RbCdYF₆ [P312] | PET-MAD-S 1.6 (machine-learned potential) | lowest optical-branch frequency at the BZ center (negative for an imaginary mode) 69.40 cm-1
InAl₃Sb₂P₂ [P3m1], uniaxial [11̄00] strain of +1.5%, laterally clamped | DFT (PBEsol) | lowest optical-branch frequency at the BZ center (negative for an imaginary mode) 38.81 cm-1